At the DFT-r2SCAN level, V2Mo in C2/m shows a mean Bader basin volume V_Bader of V of 12.2 Å3 and a mean Bader basin volume V_Bader of Mo of 17.6 Å3.

At the r2SCAN+rVV10 level, KAuI3 in P2_1/c shows a K/μ of 2.23, a longitudinal speed of sound of 2.04 km s⁻¹, a transverse wave speed c_T of 1.08 km s⁻¹, a mean acoustic wave velocity of 1.21 km s⁻¹, a T_Debye of 107 K and a minimum lattice thermal conductivity of 0.21 W m-1 K-1.